Simulation summary

transition-state theory on HSE06-D3(BJ)//r²SCAN+rVV10 with a CCSD(T) cluster correction run on F-covered α-cristobalite SiO2(101), 4.9 F per nm², etch step (*O)SiF3 + Cl(g) → *O• + SiClF3(g) (Cl• breaking the last Si-O back bond, from the Si side; once the site has reacted with 2 HF), cell area 1.63 nm² (remark: this method missed its lab check on barriers; semilocal DFT tends to lower or remove radicals' barriers) finished: log10 k (k in s⁻¹) at 25 °C, starting from the adsorbed state = -21.3, log10 k (k in s⁻¹) at 250 °C, starting from the adsorbed state = -6.6